According to transition-state theory on r2SCAN-D4//PBE0-D3(BJ), the gas-phase reaction SeH(NEtMe) → SeH(NHMe) + C2H4 (remark: not checked against measurements) has a log10 of the high-pressure rate constant in s⁻¹ (200 °C) of -13.3, a log10 of the high-pressure rate constant in s⁻¹ (300 °C) of -8.6 and a log10 of the high-pressure rate constant in s⁻¹ (400 °C) of -5.3.
According to r2SCAN, the point defect Pdᵢ in alpha-Al₂O₃ in R3̄c, No. 167 has a Bader charge of the Pd atom (defect charge +2) of 0.75 e, a Bader charge of the Pd atom (defect charge +1) of 0.27 e, a Bader charge of the Pd atom (defect charge 0) of -0.37 e and a Bader charge of the Pd atom (defect charge -2) of -1.49 e.
At the rev-vdW-DF2 level, (CH₃)₃CNH₂ adsorbed on the Cu (111) facet shows a shortest bond from adsorbate N to surface Cu of 2.13 Å, a longest C-C bond length within the adsorbate of 1.54 Å and a C-N bond length within the adsorbate of 1.50 Å.
According to PBE0-D3(BJ), the gas-phase reaction W(CO)5(PH3) → W(CO)4(PH3) + CO has a W-C distance to the leaving ligand in the reactant of 2.039 Å, a total Wiberg-Mayer bond order to the leaving ligand of 0.85, a relaxed force constant of the bond that breaks of 250 N/m, a Bader charge on the leaving ligand in the reactant of -0.30 e and an electronic dissociation energy to unrelaxed fragments of 227 kJ/mol.
According to r2SCAN+rVV10, single Ru atom on S-deficient freestanding monolayer 1T-PtS₂, one S atom removed from the top surface (at the transition state for passing through) has a deformation energy of the sheet of 4.81 eV.
According to RPBE//rev-vdW-DF2, metal–ligand bond scission on Ir(211) (Ir(cyclo[C(CHCH₃)CHCHCHCH])(cod)* → Ir(cod)* + cyclo[C(CHCH₃)CHCHCHCH]*) (cod: 1,5-cyclooctadiene) (remark: this method puts whole depositions too far uphill) has a reaction energy (each species adsorbed separately) of -1.53 eV.
At the B3LYP-D4/C-PCM level, the transition state of the second step of aqueous silicon–nitrogen bond cleavage by H₂PO₄⁻ in the silicon nitride model compound Si(NH₂)₃–NH₂ (3 further explicit waters, etchant at 1 mol/L, associative path; at this point: Si-N breaks) shows a Si-N distance (bond to the leaving group) of 2.736 Å and a magnitude of the imaginary frequency of 97 cm-1.
According to ωB97M-V//ωB97X-D3(BJ), the gas-phase dissociation GeMeEt⁻ → GeMe + C2H5⁻ (remark: not checked against measurements) has a dissociation energy at 0 K of 3.31 eV.
At the r2SCAN ΔSCF on r2SCAN+rVV10 geometries level, an I atom (bonded to Si; accepting 2 H bonds from O) of intact adsorbed SiH2I2 on a-InGaZnO₄ (6.9 OH/nm²) (coverage 0.86 per nm²) (remark: its lab check passed, but had no case like this; one small patch, and a learned potential made the glass; the surface is metastable, as it has a lower form; at best metastable, as a reacted form is lower) shows a core-level I 3d5/2 binding energy (from the vacuum level of the adsorbate-free surface, calibrated to one measured line) of 624.12 eV.
According to r2SCAN, a random diamond-cubic Si0.75Ge0.25 alloy has a mean Bader charge of Si of 0.09 e and a mean Bader charge of Ge of -0.28 e.
At the transition-state theory on r2SCAN-D4//PBE0-D3(BJ) level, the gas-phase reaction MoMe6 + NH3 → MoMe5(NH2) + CH4 (remark: not checked against measurements; the barrier from the reactants' complex may be much higher) shows a log10 of the rate per molecule in s⁻¹ under 100 Pa of the co-reactant (200 °C) of -6.0, a log10 of the rate per molecule in s⁻¹ under 100 Pa of the co-reactant (300 °C) of -4.6 and a log10 of the rate per molecule in s⁻¹ under 100 Pa of the co-reactant (400 °C) of -3.6.
According to PBE0-D3(BJ)//ωB97X-D3(BJ), the gas-phase dissociative ionization e⁻ + Rh(acac)(CO) → Rh(CO)⁺ + acac + 2 e⁻ (acac: acetylacetonato) (remark: not checked against measurements) has a thermochemical threshold energy at 0 K of 11.21 eV.
At the PBEsol level, P substituting for Ni at the (011) twin boundary in MnP-type NiSi (one solute atom per 0.66 nm²) (remark: not checked against measurements) shows a Rice-Wang change in the work of separation per solute atom (negative if embrittling) (solute at its most stable site on either fracture surface) of -1.80 eV.
At the r2SCAN-D4/SMD//B3LYP-D4 level, the aqueous transformation of the reactants HF and In(OH)₂(OIn(OH)₂(H₂O))(H₂O) into the products InF(OH)₂(H₂O) and In(OH)₃(H₂O) (undissociated molecules at 1 mol/L in pure water, no explicit solvent) (remark: checked against only a few measurements; the continuum hydrates HF too weakly) shows a Gibbs energy of reaction at 25 °C of -6.1 kJ/mol.
According to r2SCAN+rVV10, a free-standing (001) slab of monoclinic (P21/c) ZrO₂ with 6 cation layers (with 2 × (O replaced by NH) on each face per 27 Å² cell) (remark: the same calculation in HSE06 missed its lab check; sensitive to the arrangement of H; the k-mesh can miss a band edge) has an ionisation energy (from the bulk band edge, mean of both faces) of 5.90 eV.
At the r2SCAN+rVV10 level, polar o-Hf₀.₅Zr₀.₅O₂ co-doped with cation-site Nb (6.25%) and anion-site N (3.12%) (stress-free, one quasi-random Hf15Zr15Nb2O62N2 cell, uniform polarization reversal through the tetragonal structure) shows a volume per cation site (at the transition state) of 33.52 Å³ and a calculated band gap (at the transition state) of 3.7 eV.